DFT results

* amorphous InGaZnO4 (cooled at 270 K/ps), O atom (neighbours Ga at 1.78 Å (which has 4 O), Zn at 1.93 Å (5 O), In at 2.16 Å (5 O); 2.53 Å from the defect) at interstitial H (charge -1; as H on metal; nearest metals Zn at 1.7 Å, In at 1.8 Å, Ga at 3.0 Å, Zn at 3.0 Å and Ga at 3.5 Å): r²SCAN ΔSCF (remark: not checked against measurements; a learned potential made the glass; usually not the lowest form at this charge; without the cell's charged background, about 0.2 eV higher per unit of positive charge) O 1s core-level binding energy shift relative to the O average in the defect-free film -0.22 eV
* α-cristobalite SiO2(101) surface with 2.4 OSi(CH3)3 and 2.4 OH groups per nm², O atom (in CH2O2; bonded to H and C; donating an H bond to O) of reacted HCOOH (turned into C2H5O2 (with CH3 from the slab, on Si)), θ = 0.61 nm⁻²: r²SCAN ΔSCF on r²SCAN+rVV10 geometries (remark: not checked against measurements; one of several forms of this termination; other products may be lower) XPS chemical shift of O 1s vs. O bonded to H and C in the free HCOOH molecule -3.10 eV, initial-state part of the O 1s shift (relative to O bonded to H and C in gaseous HCOOH) -1.86 eV, final-state (screening) part of the O 1s shift (relative to O bonded to H and C in gaseous HCOOH) -1.24 eV